DFT results

r2SCAN predicts that a Vac_In⁰ center (site 1 of 2) in In2AlP3 [P21, monoclinic] (supercell of 24 atoms) (remark: doubtful) has a net spin magnetization integrated over the cell of 0.997 μB.
PBEsol gives a Pd_Lu⁰ center in LuPdAs [P31m, trigonal] (27-atom cell, μi = μi(pure element)) an E_form of 2.9 eV.
r2SCAN+D3(BJ) predicts that a Vac_Ir⁰ center (site 2 of 3) in La2TiIr4Ge3 [P-4m2, tetragonal] (30-atom cell, μi = μi(pure element)) (remark: doubtful: it includes the strain energy of another functional's geometry) has an E_form of 2.0 eV.
PBEsol predicts that a NaLiBe2P2(11-20) slab [P-3m1, trigonal] (t_film = 5.5 Å) has an IP of 4.7 eV.
r2SCAN predicts that HfTaAu [P4/nmm] has a density of states N(E) averaged over approximately EF ± 0.2 eV of 0.747 states/eV per atom.
r2SCAN predicts that the (101) surface of Cd2GeSe4 [I-42m] (10.5 Å film) has a theoretical bandgap energy of 2.0 eV.
r2SCAN gives a Co_Pt center in Zr2Pt2AlBi [Fdd2, orthorhombic] (1 of 8 replaced) a substitution energy E_sub of 2.3 eV.
PBEsol predicts that Ta4Pd [P-1, triclinic] has a bulk modulus B of 212 GPa.